Computed values

crystal, symmetry, method, Hg3Zn3Se4Te2–Hg3Zn3S4Te2 mixing energy (Cm endmembers as reference) [meV/atom]
Hg3Zn3Se2S2Te2, "Cm, no. 8", r2SCANh, -6.697